DFT results

When a sheet of In2SeS (R3m) (4 layers) is calculated with HSE06@PBE (remark: doubtful), the VBM depth below vacuum is 6.3 eV.